Computed values

crystal & symmetry & method & result \\
\hline
C13H19F2NO5 & P-1, triclinic & r²SCAN+rVV10 & m*_DOS (electrons) 5.4 m_0; effective density of states for electrons at T = 300 K 3.2e+20 per cm³; energy distance from the lowest conduction band to the next 0.08 eV; hole effective mass mh* 32 m_0; valence-band density-of-states effective mass 13 m_0; VB effective density of states at 300 K 1.2e+21 per cm³ \\
Sc2I2Br & C2/m & r²SCAN+rVV10 & m*_DOS (electrons) 2.6 m_0; effective density of states for electrons at T = 300 K 1e+20 per cm³; energy distance from the lowest conduction band to the next 0.20 eV; hole effective mass mh* 3.5 m_0; valence-band density-of-states effective mass 3.2 m_0; VB effective density of states at 300 K 1.4e+20 per cm³ \\
AgTaF6 & C2/m & DFT-r2SCAN & m*_DOS (electrons) 5.4 m_0; effective density of states for electrons at T = 300 K 3.2e+20 per cm³; energy distance from the lowest conduction band to the next 0.07 eV; hole effective mass mh* 3.8 m_0; valence-band density-of-states effective mass 7.5 m_0; VB effective density of states at 300 K 5.1e+20 per cm³ \\
La2Ba9S12 & C2/m, monoclinic & r²SCAN+rVV10 & m*_DOS (electrons) 1.3 m_0; effective density of states for electrons at T = 300 K 3.7e+19 per cm³; energy distance from the lowest conduction band to the next 0.31 eV; hole effective mass mh* 4.0 m_0; valence-band density-of-states effective mass 3.4 m_0; VB effective density of states at 300 K 1.6e+20 per cm³ \\
C12H9Cl2N3O4 & P-1 & r²SCAN+rVV10 & m*_DOS (electrons) 7.3 m_0; effective density of states for electrons at T = 300 K 5e+20 per cm³; energy distance from the lowest conduction band to the next 0.01 eV; hole effective mass mh* 5.4 m_0; valence-band density-of-states effective mass 10 m_0; VB effective density of states at 300 K 8.5e+20 per cm³ \\
PdMgY2O6 & R-3, rhombohedral & DFT-r2SCAN & m*_DOS (electrons) 7.2 m_0; effective density of states for electrons at T = 300 K 4.8e+20 per cm³; energy distance from the lowest conduction band to the next 0.05 eV; hole effective mass mh* 2.0 m_0; valence-band density-of-states effective mass 4.8 m_0; VB effective density of states at 300 K 2.6e+20 per cm³ \\
K3Mn2Br2F5 & I4/mmm & r²SCAN+U & m*_DOS (electrons) 0.47 m_0; effective density of states for electrons at T = 300 K 8.1e+18 per cm³; E(next same-spin CB) − E(lowest CB) 0.83 eV; hole effective mass mh* 8.1 m_0; valence-band density-of-states effective mass 9.5 m_0; VB effective density of states at 300 K 7.3e+20 per cm³ \\
Sn2PbCaCl8 & P-1, triclinic & r²SCAN+rVV10 & m*_DOS (electrons) 2.0 m_0; effective density of states for electrons at T = 300 K 7e+19 per cm³; energy distance from the lowest conduction band to the next 0.14 eV; hole effective mass mh* 1.6 m_0; valence-band density-of-states effective mass 3.4 m_0; VB effective density of states at 300 K 1.6e+20 per cm³ \\
Ba2Nb3WO12 & R-3m & r²SCAN+U & m*_DOS (electrons) 1.3 m_0; effective density of states for electrons at T = 300 K 3.5e+19 per cm³; E(next same-spin CB) − E(lowest CB) 0.00 eV; hole effective mass mh* 16 m_0; valence-band density-of-states effective mass 16 m_0; VB effective density of states at 300 K 1.5e+21 per cm³ \\
BaMn2P2O8 & R-3, rhombohedral & r²SCAN+U & m*_DOS (electrons) 0.48 m_0; effective density of states for electrons at T = 300 K 8.4e+18 per cm³; E(next same-spin CB) − E(lowest CB) 0.32 eV; hole effective mass mh* 8.3 m_0; valence-band density-of-states effective mass 15 m_0; VB effective density of states at 300 K 1.5e+21 per cm³ \\
CdKICl2 & Cmcm, orthorhombic & r²SCAN+rVV10 & m*_DOS (electrons) 0.42 m_0; effective density of states for electrons at T = 300 K 6.8e+18 per cm³; energy distance from the lowest conduction band to the next 1.79 eV; hole effective mass mh* 3.0 m_0; valence-band density-of-states effective mass 6.7 m_0; VB effective density of states at 300 K 4.3e+20 per cm³ \\
Ag2GeTe3 & Cc, monoclinic & r²SCAN+rVV10 & m*_DOS (electrons) 0.083 m_0; effective density of states for electrons at T = 300 K 6e+17 per cm³; energy distance from the lowest conduction band to the next 0.56 eV; hole effective mass mh* 0.42 m_0; valence-band density-of-states effective mass 1.3 m_0; VB effective density of states at 300 K 3.8e+19 per cm³ \\
MgNaAs & P4/nmm, tetragonal & DFT-r2SCAN & m*_DOS (electrons) 0.17 m_0; effective density of states for electrons at T = 300 K 1.8e+18 per cm³; energy distance from the lowest conduction band to the next 0.44 eV; hole effective mass mh* 0.67 m_0; valence-band density-of-states effective mass 3.3 m_0; VB effective density of states at 300 K 1.5e+20 per cm³ \\
AuCaF5 & P-1, triclinic & DFT-r2SCAN & m*_DOS (electrons) 11 m_0; effective density of states for electrons at T = 300 K 9.2e+20 per cm³; energy distance from the lowest conduction band to the next 2.96 eV; hole effective mass mh* 6.8 m_0; valence-band density-of-states effective mass 11 m_0; VB effective density of states at 300 K 9.1e+20 per cm³ \\
Co15O28 & P-1 & r²SCAN+U & m*_DOS (electrons) 9.2 m_0; effective density of states for electrons at T = 300 K 7e+20 per cm³; E(next same-spin CB) − E(lowest CB) 0.00 eV; hole effective mass mh* 45 m_0; valence-band density-of-states effective mass 20 m_0; VB effective density of states at 300 K 2.2e+21 per cm³ \\
Ga2CuNaSe4 & I-4, tetragonal & DFT-r2SCAN & m*_DOS (electrons) 0.15 m_0; effective density of states for electrons at T = 300 K 1.4e+18 per cm³; energy distance from the lowest conduction band to the next 1.53 eV; hole effective mass mh* 1.3 m_0; valence-band density-of-states effective mass 1.5 m_0; VB effective density of states at 300 K 4.5e+19 per cm³ \\
CdCN2 & R-3m, rhombohedral & DFT-r2SCAN & m*_DOS (electrons) 0.76 m_0; effective density of states for electrons at T = 300 K 1.6e+19 per cm³; energy distance from the lowest conduction band to the next 3.39 eV; hole effective mass mh* 0.85 m_0; valence-band density-of-states effective mass 5.6 m_0; VB effective density of states at 300 K 3.3e+20 per cm³ \\
BiLi2K & Pmmn, orthorhombic & r²SCAN+rVV10 & m*_DOS (electrons) 0.17 m_0; effective density of states for electrons at T = 300 K 1.8e+18 per cm³; energy distance from the lowest conduction band to the next 0.79 eV; hole effective mass mh* 0.34 m_0; valence-band density-of-states effective mass 0.74 m_0; VB effective density of states at 300 K 1.6e+19 per cm³ \\
InRhNbLi & F-43m, cubic & DFT-r2SCAN & m*_DOS (electrons) 0.93 m_0; effective density of states for electrons at T = 300 K 2.2e+19 per cm³; energy distance from the lowest conduction band to the next 0.22 eV; hole effective mass mh* 0.34 m_0; valence-band density-of-states effective mass 1.2 m_0; VB effective density of states at 300 K 3.3e+19 per cm³ \\
RhCuCsBr6 & C2, monoclinic & r²SCAN+rVV10 & m*_DOS (electrons) 5.6 m_0; effective density of states for electrons at T = 300 K 3.3e+20 per cm³; E(next same-spin CB) − E(lowest CB) 1.25 eV; energy distance to the bottom of the conduction band of opposite spin 1.30 eV; hole effective mass mh* 14 m_0; valence-band density-of-states effective mass 8.3 m_0 \\
AuRb4Br3 & Cmmm, orthorhombic & r²SCAN+rVV10 & m*_DOS (electrons) 1.3 m_0; effective density of states for electrons at T = 300 K 3.8e+19 per cm³; energy distance from the lowest conduction band to the next 0.57 eV; hole effective mass mh* 4.0 m_0; valence-band density-of-states effective mass 7.4 m_0; VB effective density of states at 300 K 5.1e+20 per cm³ \\
C5H2Br2S3 & P21/c, monoclinic & r²SCAN+rVV10 & m*_DOS (electrons) 2.2 m_0; effective density of states for electrons at T = 300 K 8.1e+19 per cm³; energy distance from the lowest conduction band to the next 0.11 eV; hole effective mass mh* 6.9 m_0; valence-band density-of-states effective mass 9.2 m_0; VB effective density of states at 300 K 7.1e+20 per cm³ \\
FrCuCoS2 & I-4m2 & DFT-r2SCAN & m*_DOS (electrons) 1.1 m_0; effective density of states for electrons at T = 300 K 2.8e+19 per cm³; E(next same-spin CB) − E(lowest CB) 0.18 eV; hole effective mass mh* 2.1 m_0; valence-band density-of-states effective mass 3.8 m_0; VB effective density of states at 300 K 1.8e+20 per cm³ \\
ThB12H12 & Cc, monoclinic & DFT-r2SCAN & m*_DOS (electrons) 4.5 m_0; effective density of states for electrons at T = 300 K 2.4e+20 per cm³; E(next same-spin CB) − E(lowest CB) 0.05 eV; hole effective mass mh* 6.6 m_0; valence-band density-of-states effective mass 5.6 m_0; VB effective density of states at 300 K 3.3e+20 per cm³ \\